Al2Co in P-3m1, no. 164 by LDA → N(E) within ~0.2 eV of EF 0.697 states/eV per atom, average band velocity magnitude at EF 4.013 10⁵ m/s, maximum site-projected spin moment 0.105 Bohr magnetons
NbAl2C3 in Immm, no. 71 by PBE → N(E) within ~0.2 eV of EF 0.459 states/eV per atom
Hf2CO2 in I4/mmm, no. 139 by r²SCAN+D3(BJ) (remark: doubtful) → N(E) within ~0.2 eV of EF 0.043 states/eV per atom
NiAl in R-3m, no. 166, +3% biaxial strain parallel to (0001) by r2SCAN → N(E) within ~0.2 eV of EF 0.360 states/eV per atom, average band velocity magnitude at EF 6.988 10⁵ m/s, elastic strain energy 18.85 meV per atom, average in-plane stress (σxx + σyy)/2 (tensile > 0) 7.978 GPa